Computed values

Q: What does HSE06 give for MnGa₂In₆ (P6̄2m) (remark: without LO-TO splitting)?
A: The highest optical phonon frequency at Γ is 156 cm⁻¹.

Task: estimate the HSE12s result for NiAg₃ (Pm3̄m) (remark: without LO-TO splitting).
Answer: highest optical phonon frequency at Γ 182 cm⁻¹

Task: estimate the PBEsol result for TiNiAs (P63/mmc) (remark: without LO-TO splitting).
Answer: highest optical phonon frequency at Γ 318 cm⁻¹

Q: What does MACE-MPA-0 (machine-learned potential) give for δ-Al₃Ni₂ (uniaxially strained by -2% along [112̄0]) (remark: without LO-TO splitting)?
A: The highest optical phonon frequency at Γ is 365 cm⁻¹.